{"compound": "Mg3Ga2Sb2TeSe2", "space_group": "Imm2", "system": "donors: 5, acceptors: 5, bias: 0.3", "method": "HSE06 with spin-orbit coupling", "theoretical smallest vertical gap relative to the band gap Eg [eV]": 0.00, "electron density-of-states effective mass on the n side [mₑ]": 0.25}
{"compound": "SnSbSe3", "space_group": "#160", "method": "r2SCAN+rVV10", "magnetic moment [μB/atom]": 0.00}
{"compound": "C40 vanadium disilicide", "space_group": "#181", "system": "(11-21) face", "method": "r2SCAN meta-GGA", "electron work function [eV]": 4.42, "observed": "VSi2 (P6222): work function 3.2 eV (298 K)"}
{"compound": "lithium niobium oxide Li3Nb7O19", "space_group": "#173", "method": "HSE06 hybrid DFT", "atomic volume [Å³ per atom]": 11.6}
{"compound": "neodymium aluminum sulfide Nd3AlS6", "space_group": "#36", "method": "HSEsol", "remark": "4f moments left out", "magnetic moment [μB/atom]": 0.00}
{"compound": "tantalum carbide (TaC)", "space_group": "#194", "method": "r2SCAN+rVV10", "minimum plasma frequency over all directions [eV]": 3.72, "max. eigenvalue of the ωp tensor [eV]": 3.86, "ωp,a [eV]": 3.86, "ħω_p,b [eV]": 3.86, "plasma frequency ωp along c [eV]": 3.72, "square root of the Fermi-surface average of v_F² [10⁵ m/s]": 5.02}
{"compound": "molybdenum oxytetrafluoride (MoOF4)", "space_group": "#79", "method": "G0W0 with spin-orbit coupling", "theoretical energy gap [eV]": 7.25}
{"compound": "strontium disilicide (SrSi2)", "space_group": "#194", "method": "r2SCAN meta-GGA", "magnetic moment [μB/atom]": 0.00}
{"compound": "intermetallic TiNiPd2", "space_group": "#123", "method": "r2SCAN meta-GGA", "majority-minus-minority spin polarisation of the current [%]": 0.00, "minimum plasma frequency over all directions [eV]": 2.59, "max. eigenvalue of the ωp tensor [eV]": 2.66, "ρλ figure of merit [10⁻¹⁶ Ω m²]": 33.6, "minimum ρλ over the transport axes [10⁻¹⁶ Ω m²]": 33.1, "highest ρλ among the transport axes [10⁻¹⁶ Ω m²]": 33.8}
{"compound": "barium zincate (BaZnO2)", "space_group": "#152", "method": "r2SCAN, for one domain at 0 K", "unsigned longitudinal piezoelectric modulus d in the c direction [pC/N]": 0.0}
{"compound": "intermetallic Y2Zr3Ru2", "space_group": "#15", "method": "r2SCAN meta-GGA", "K0 [GPa]": 88}
{"compound": "Cr3CN2", "space_group": "#123", "system": "(001) face", "method": "r2SCAN meta-GGA", "electron work function [eV]": 3.45}
{"compound": "NaTaTeO6", "space_group": "#74", "method": "r2SCAN meta-GGA", "magnetic moment [μB/atom]": 0.00}
{"compound": "BiSbTe4", "space_group": "#156", "method": "HSE06 hybrid DFT", "theoretical Eg^dir [eV]": 0.67}
{"compound": "(H3O)NO3", "space_group": "Pna21", "method": "r2SCAN+rVV10", "modulus of elasticity in shear [GPa]": 10, "elastic modulus [GPa]": 25}
{"compound": "TiSiC2", "space_group": "#156", "system": "(11-20) face", "method": "r2SCAN meta-GGA", "surface energy [J m⁻²]": 2.83}
{"compound": "ZrTiO4", "space_group": "P2/c", "method": "r2SCAN+rVV10", "formation energy [eV atom⁻¹]": -3.60, "observed": "ZrTiO4 (Pbcn): formation enthalpy -2024.1 kJ/mol (298 K)"}
{"compound": "intermetallic Cs2Au3", "space_group": "#71", "method": "r2SCAN+rVV10", "crystal density [g/cm³]": 9.27, "formation energy ΔEcp relative to the most competing phases [meV atom⁻¹]": -16, "atomization energy per atom [eV atom⁻¹]": 2.89, "density of states at the Fermi level [per eV per atom]": 0.20}
{"compound": "barium gold oxide Ba2AuO3", "space_group": "#12", "method": "HSE06 hybrid DFT", "theoretical energy gap [eV]": 2.49}
{"compound": "Zn3In2F8", "space_group": "C2/m", "method": "HSE06 hybrid DFT", "theoretical Eg^dir [eV]": 3.74}
{"compound": "NiS", "space_group": "P42/m", "method": "r2SCAN meta-GGA", "formation energy [eV atom⁻¹]": -0.43, "observed": "NiS (α): formation enthalpy -82 kJ/mol"}
{"compound": "nickel oxide Ni12O13", "space_group": "#148", "method": "HSE06 hybrid DFT", "theoretical energy gap [eV]": 0.00}
{"compound": "cesium potassium tin phosphide Cs3K2SnP3", "space_group": "#14", "method": "HSE06 hybrid DFT", "theoretical energy gap [eV]": 1.63}
{"compound": "magnesium iron fluoride MgFeF4", "space_group": "#65", "method": "r2SCAN+U", "modulus of elasticity in shear [GPa]": 39, "elastic modulus [GPa]": 104}